Simulation summary

HfTaSi$_{2}$ (space group P4/mmm) / DFT-PBEsol / lowest optical phonon at the zone centre (negative if imaginary) 133.9 cm⁻¹
InGa$_{3}$Al$_{2}$N$_{6}$ (space group P$\bar{4}$m2) / DFT (r2SCAN) / lowest optical phonon at the zone centre (negative if imaginary) 96.93 cm⁻¹ / mean lattice thermal conductivity at 300 K 76.23 W/(m K) / lattice thermal conductivity across the c axis at 300 K 94.26 W/(m K) / lattice thermal conductivity along the c axis at 300 K 40.19 W/(m K) / mean lattice thermal conductivity at 300 K with a single isotope of each element 80.81 W/(m K)
AgCu$_{4}$ (space group I4/m) / DFT-PBEsol / lowest optical phonon at the zone centre (negative if imaginary) 133.2 cm⁻¹
ordered CdBr$_{1.5}$Cl$_{1.5}$ (space group C2), P = 1 GPa / DFT (r2SCAN) / lowest optical phonon at the zone centre (negative if imaginary) 35.81 cm⁻¹ / mean electronic relative permittivity 3.635 / long-wavelength refractive index (mean over directions) 1.907
Mg2PbHg3Se3Te3 (space group Cm) / hybrid DFT (HSE06) / lowest optical phonon at the zone centre (negative if imaginary) 28.47 cm⁻¹
PbZn$_{3}$S$_{4}$ (space group P$\bar{4}$3m) / PET-OMat-S (machine-learned potential) / lowest optical phonon at the zone centre (negative if imaginary) 60.31 cm⁻¹
GaAl$_{2}$As$_{2}$P (space group I$\bar{4}$m2) / DFT-PBEsol / lowest optical phonon at the zone centre (negative if imaginary) 80.32 cm⁻¹ / mean electronic relative permittivity 10.19 / long-wavelength refractive index (mean over directions) 3.192
LaNaOTe (space group P4/nmm) / hybrid DFT (HSE06) / lowest optical phonon at the zone centre (negative if imaginary) 54.83 cm⁻¹
Ag$_{9}$Cu (space group P4/mmm) / DFT (r2SCAN) / lowest optical phonon at the zone centre (negative if imaginary) 32.41 cm⁻¹
CsH$_{2}$N (space group Cm), +2% biaxial strain parallel to (100), zero out-of-plane strain / hybrid DFT (HSE06) / lowest optical phonon at the zone centre (negative if imaginary) 37.38 cm⁻¹
SrCaAg2Ga2 (space group P-3m1) / DFT-PBEsol / lowest optical phonon at the zone centre (negative if imaginary) 65.04 cm⁻¹
CdSbP (space group C2), +1.5% uniaxial strain parallel to [100] / hybrid DFT (HSE06) / lowest optical phonon at the zone centre (negative if imaginary) 50.95 cm⁻¹
AgBi3O6 (space group P2/m) / DFT-PBEsol / lowest optical phonon at the zone centre (negative if imaginary) 53.65 cm⁻¹
MgLiTe$_{2}$ (space group Amm2) / PET-MAD-S 1.6 (machine-learned potential) / lowest optical phonon at the zone centre (negative if imaginary) 51.76 cm⁻¹
HgB$_{2}$C$_{8}$N$_{8}$ (space group P$\bar{3}$m1), +3% biaxial strain parallel to (0001), zero out-of-plane strain / HSE06+D3 / lowest optical phonon at the zone centre (negative if imaginary) 50.36 cm⁻¹
Sr2SnO4 (space group Cmce), -3% biaxial strain in the (100) plane / DFT (r2SCAN) / lowest optical phonon at the zone centre (negative if imaginary) -47.20 cm⁻¹
CsAcSeTe (space group R3m), ε = -2.4% along [0001], all other strain components zero / hybrid DFT (HSE06) / lowest optical phonon at the zone centre (negative if imaginary) 50.62 cm⁻¹
LuCoC$_{2}$ (space group Amm2), +1.5% [001]/[010] shear strain / PET-OMat-S (machine-learned potential) / lowest optical phonon at the zone centre (negative if imaginary) 170.5 cm⁻¹
InAl$_{6}$Sb$_{7}$ (space group R3m) / DFT (r2SCAN) / lowest optical phonon at the zone centre (negative if imaginary) 27.38 cm⁻¹
ZnGa2Te4 (space group P-42m), on the lattice of ZnAl2Te4 / DFT-PBEsol / lowest optical phonon at the zone centre (negative if imaginary) 53.19 cm⁻¹
Nb$_{8}$V (space group I4/mmm) / DFT (r2SCAN) / lowest optical phonon at the zone centre (negative if imaginary) 112.5 cm⁻¹
SrPtCuZn (space group R3m) / DFT (r2SCAN) / lowest optical phonon at the zone centre (negative if imaginary) 68.58 cm⁻¹
BaSrCuO$_{2}$Se (space group I4/mmm), (001) plane strained biaxially by +0.5% / PET-MAD-S 1.6 (machine-learned potential) / lowest optical phonon at the zone centre (negative if imaginary) 83.04 cm⁻¹
GeCu$_{2}$O$_{4}$ (space group C2/c), ε = +2.4% along [100], all other strain components zero / DFT-PBEsol / lowest optical phonon at the zone centre (negative if imaginary) 99.10 cm⁻¹